DFT results

According to PBE, In<sub>2</sub>AsN (space group P-4m2, No. 115) has an enthalpy of mixing ΔH<sub>mix</sub> from the F-43m end members InN and InAs of 198.0 meV/atom.